Calculated properties

## InAl3As2P2 in P3m1, No. 156, -1% uniaxial strain parallel to [11-20]
PBEsol results
volume: 22.8 Å³ per atom

## Cd2AlNS2 in Cmc21, No. 36
PET-MAD-S 1.6 (machine-learned potential) results
energy of formation: -0.90 eV per atom

## ThSeF2 in Pmmn, No. 59
PBEsol results
hole mass (harmonic mean over directions): 0.486 m_e
shear modulus (Hill average): 44.87 GPa
Young's modulus (Hill average): 119.1 GPa
Poisson's ratio (Hill average): 0.328
longitudinal speed of sound in a polycrystal: 4.520 km/s

## Mg2Ge3ZnS6 in P2/m, No. 10
r²SCAN results
density: 3.960 g/cm³
mean distance to the nearest neighbour: 2.623 Å
lattice constant a: 6.452 Å
lattice constant b: 3.730 Å
lattice constant c: 9.135 Å
β of the conventional cell: 90.08 °

## Ba2SrFeSe6 in I4/m
PBEsol+DMFT results
largest lasting moment of a d shell in the paramagnet: 3.913 μB
largest instantaneous moment of a d shell: 3.987 μB

## scandium indium selenide ScInSe3 in P21/m, No. 11
MGGAC results
computed smallest direct gap: 1.638 eV

## MoIr7 in P-6m2
r²SCAN results
lowest optical phonon at the zone centre (negative if imaginary): 87.66 cm⁻¹

## CS2 in Pa-3, No. 205, at 2 GPa
PET-OMat-S+D3(BJ) (machine-learned potential) results
enthalpy relative to the P42/mnm structure: -7.33 meV/atom

## barium manganese gallium oxide Ba2MnGa2O6 in R-3m, No. 166, at 5 GPa
PBEsol results
net moment: 0.27 μB per atom

## strontium tantalum platinum silicide Sr2TaPt4Si3 in P-4m2, No. 115
PET-OMat-S (machine-learned potential) results
remark: without LO-TO splitting
top optical phonon: 314 cm⁻¹

## copper iron sulfide Cu3FeS4 in I-42m, No. 121
r²SCAN results
density of states within about 0.2 eV of the Fermi level: 0.488 states/eV per atom
spin polarisation near the Fermi level: 65.67 %
largest spin moment on one atom: 3.369 μB

## MnFeNi4Ga2 intermetallic in P4/mmm, No. 123, +3% uniaxial strain parallel to [001]
r²SCAN results
density of states within about 0.2 eV of the Fermi level: 0.352 states/eV per atom
spin polarisation near the Fermi level: 0.33 %
largest spin moment on one atom: 3.731 μB
energy relative to the unstrained cell: 2.301 meV/atom
uniaxial stress, positive in tension: 2.203 GPa

## NiCo6In intermetallic in P4/mmm, No. 123, in the NiCo6Al lattice
LDA results
density of states within about 0.2 eV of the Fermi level: 1.379 states/eV per atom
spin polarisation near the Fermi level: -61.83 %
largest spin moment on one atom: 1.508 μB
magnetocrystalline anisotropy (positive for an easy axis): 0.037 meV/atom
magnetocrystalline anisotropy per volume (positive for an easy axis): 0.570 MJ/m³
orbital moment of the most magnetic element: 0.066 μB

## tantalum boride Ta3B2 in P4/mbm, No. 127, +0.5% uniaxial strain parallel to [100]
PBEsol results
volume: 12.4 Å³ per atom

## scandium uranium oxide Sc6UO12 in R-3, No. 148
PBEsol results
density: 5.218 g/cm³
mean distance to the nearest neighbour: 2.062 Å
lattice constant a: 9.391 Å
lattice constant c: 8.747 Å
mean distance from the Sc site to its 7 nearest neighbours: 2.217 Å

## rubidium vanadium bromide RbVBr3 in P63/mmc, No. 194, +0.75% uniaxial strain parallel to [1-100]
LDA results
largest spin moment on one atom: 3.104 μB
expt.: unstrained RbVBr3 (hexagonal, P63/mmc): ordered moment 1.5 μB (for V, extrapolated to 0 K)